Simulation summary

Sn3O4 (P21/c), -0.75% uniaxial strain along [001]
functional: LAK
directionally averaged hole effective mass (harmonic mean): 2.364 mₑ

Sb2S3, free-standing 2D crystal, uniaxial ε = +1.6% along the shortest lattice translation
functional: DFT (PBEsol)
E_vac − E_VBM: 5.4 eV

Rh8Fe (I4/mmm, No. 139), under 4 GPa pressure
functional: DFT (r2SCAN)
cell parameter a: 8.009 Å
cell parameter along the c axis: 3.773 Å
calculated density: 12.06 g/cm³
mean nearest-neighbour distance: 2.653 Å
mean distance d_avg of the 12 nearest atoms from the Fe site: 2.658 Å

Lu3Co2Zn (P4/mmm, No. 123)
functional: DFT (PBEsol)
incompressibility: 95 GPa

C6H4BrNO (P21, No. 4), under 2 GPa pressure
functional: r2SCAN+D3(BJ)
remark: doubtful
directionally averaged hole effective mass (harmonic mean): 4.254 mₑ

Zn8Pb (I4/mmm)
functional: SevenNet-l3i5 (machine-learned potential)
lowest q = 0 optical phonon frequency ν_opt (minus sign if imaginary): -32.31 cm-1

Hg2SiTe4 (I-42m, No. 121)
functional: hybrid DFT (HSE06)
C33: 35.06 GPa
C44: 20.32 GPa
Poisson's ratio νH in the Hill approximation: 0.268
speed of sound (longitudinal, polycrystalline): 2.591 km/s
polycrystalline transverse sound velocity: 1.458 km/s
θD^el: 148.2 K

Ag2Ga2STe3 (P1, No. 1), P1 site ordering, fraction of unlike pairs = 58%
functional: DFT (PBEsol)
energy difference ΔE with respect to the C2 ordered configuration: 46.12 meV atom⁻¹